Calculated properties

Compound; Space group; Case; Method; Remark; Arsenic 3d initial-state core-level shift (CLS) in binding energy with respect to the pristine crystal, for the one atom with the lower value among 2 inequivalent types 4.8 Å from the center of the defect [eV]; Initial-state As 3d core-level binding energy shift relative to the pristine crystal for an atom 4.8 Å from the defect center (higher value of 2 inequivalent site types at that distance) [eV]
zinc-blende GaAs; F-43m; Mg on Ga's site next to a vacancy of As, charge -2; r2SCAN; "such values missed their lab check; one k-point can split like atoms by about 0.3 eV"; -0.42; -0.35